First-principles data

At the r2SCAN+rVV10 level, (Ca, O)-codoped zb-Al0.75Sc0.25N (Ca on 2.08% of cation sites, O on 2.08% of anion sites) (fully relaxed Al35Sc12CaN47O supercell, one special quasi-random structure) (remark: not checked against measurements) shows an energy difference from the wurtzite phase, E − E_wurtzite of 109.1 meV per formula unit. According to GGA-PBEsol, Be/Ge co-substituted GaN in the layered hexagonal phase, kept flat, with cation-site fractions of 4.17% and 4.17%, respectively (fully relaxed Ga44Be2Ge2N48 supercell, one special quasi-random structure) (remark: not checked against measurements) has an energy difference from the wurtzite phase, E − E_wurtzite of 457.0 meV per formula unit. At the r2SCAN+rVV10 level, vacancy-compensated La-doped rocksalt ZnO (La on 4.17% and vacancies on 2.08% of all cation sites) (fully relaxed Zn45La2O48 supercell, one special quasi-random structure) (remark: this method missed its lab check) shows an energy difference from the wurtzite phase, E − E_wurtzite of 148.6 meV per formula unit. At the r²SCAN level, zinc-blende-type AlN alloyed with Mg and W at cation fractions of 25% and 8.33%, respectively (fully relaxed Al32Mg12W4N48 supercell, one special quasi-random structure) (remark: not checked against measurements) shows an energy difference from the wurtzite phase, E − E_wurtzite of 2.0 meV per formula unit. At the r²SCAN level, magnesium-doped zinc blende BeO, 16.7 at.% on the cation sublattice (fully relaxed Be40Mg8O48 supercell, one special quasi-random structure) (remark: not checked against measurements) shows an energy difference from the wurtzite phase, E − E_wurtzite of 33.2 meV per formula unit. According to r²SCAN, cubic rocksalt (B1) AlN with 4.17% neodymium substitution on the cation sublattice (fully relaxed Al46Nd2N48 supercell, one special quasi-random structure) (remark: the same calculation in r2SCAN+rVV10 missed its lab check) has an energy difference from the wurtzite phase, E − E_wurtzite of 442.5 meV per formula unit. According to HSE06 on r2SCAN+rVV10 geometries, zinc-blende-type GaN alloyed with Be and Ge at cation fractions of 12.5% and 12.5%, respectively (fully relaxed Ga36Be6Ge6N48 supercell, one special quasi-random structure) (remark: not checked against measurements) has an energy difference from the wurtzite phase, E − E_wurtzite of -10.6 meV per formula unit. According to r2SCAN+rVV10, rock salt AlN with P on 2.08% of the anion sites (unstrained Al48PN47 supercell) (remark: this method missed its lab check) has an energy difference from the wurtzite phase, E − E_wurtzite of 350.3 meV per formula unit. At the LDA level, (Si, C)-codoped zb-AlN (Si on 8.33% of cation sites, C on 8.33% of anion sites) (fully relaxed Al44Si4C4N44 supercell, one special quasi-random structure) (remark: not checked against measurements) shows an energy difference from the wurtzite phase, E − E_wurtzite of 32.3 meV per formula unit. According to r2SCAN+rVV10, zinc-blende-type GaN alloyed with Ca and Nb at cation fractions of 33.3% and 16.7%, respectively (fully relaxed Ga24Ca16Nb8N48 supercell, one special quasi-random structure) (remark: not checked against measurements) has an energy difference from the wurtzite phase, E − E_wurtzite of 44.8 meV per formula unit. According to LDA, layered hexagonal (held flat) GaN with Sr on 4.17% of the cation sites and Ti on 4.17% of the cation sites (stress-free, one quasi-random Ga44Sr2Ti2N48 cell) (remark: not checked against measurements) has an energy difference from the wurtzite phase, E − E_wurtzite of 430.1 meV per formula unit. At the LDA level, zinc-blende-type GaN alloyed with Be and Ge at cation fractions of 16.7% and 16.7%, respectively (fully relaxed Ga32Be8Ge8N48 supercell, one special quasi-random structure) (remark: not checked against measurements) shows an energy difference from the wurtzite phase, E − E_wurtzite of -14.2 meV per formula unit. At the LDA level, cubic rocksalt (B1) ZnS with 50% magnesium substitution on the cation sublattice (fully relaxed Zn24Mg24S48 supercell, one special quasi-random structure) (remark: the same calculation in r2SCAN+rVV10 missed its lab check) shows an energy difference from the wurtzite phase, E − E_wurtzite of 194.6 meV per formula unit. At the HSE06 on r2SCAN+rVV10 geometries level, zinc-blende-type ZnO alloyed with Na and Y at cation fractions of 16.7% and 16.7%, respectively (fully relaxed Zn32Na8Y8O48 supercell, one special quasi-random structure) (remark: not checked against measurements) shows an energy difference from the wurtzite phase, E − E_wurtzite of 31.2 meV per formula unit. According to LDA, zinc blende ZnO with Li on 4.17% of the cation sites and Al on 4.17% of the cation sites (stress-free, one quasi-random Zn44Li2Al2O48 cell) (remark: not checked against measurements) has an energy difference from the wurtzite phase, E − E_wurtzite of 20.1 meV per formula unit. According to GGA-PBEsol, Ca-substituted ZnS in the layered hexagonal phase, kept flat, with Ca at 4.17% cation-site occupancy (fully relaxed Zn46Ca2S48 supercell, one special quasi-random structure) (remark: not checked against measurements) has an energy difference from the wurtzite phase, E − E_wurtzite of 310.0 meV per formula unit.